potassium ferrate (Pnma) by r2SCAN -> QS of ⁵⁷Fe 0.06 mm/s
CrFeRb4O8 (P21/m) by r2SCAN -> QS of ⁵⁷Fe 0.06 mm/s